DFT results

Compound & Symmetry & Functional & Remark & N(E) within ~0.2 eV of E$_F$ [states/eV per atom] \\
\hline
RuOCl$_2$ & Immm & LDA & doubtful & 0.252 \\